an unsupported (111) nanosheet comprising 8 cationic layers of orthorhombic Pca21-HfO2 (polar axis ∥ c, uncapped, with in-plane lattice relaxation, areas quoted as cut) was studied in r2SCAN+rVV10 (remark: not checked against measurements; includes the effect of the field from its faces' net charge), where its energy gained by relaxing the in-plane lattice equals 2.6 meV per cation.
an unsupported (111) nanosheet comprising 8 cationic layers of orthorhombic Pca21-ZrO2 (polar axis ∥ c, uncapped, with in-plane lattice relaxation, areas quoted as cut) was studied in r2SCAN+rVV10 (remark: not checked against measurements; includes the effect of the field from its faces' net charge), where its energy gained by relaxing the in-plane lattice equals 2.3 meV per cation.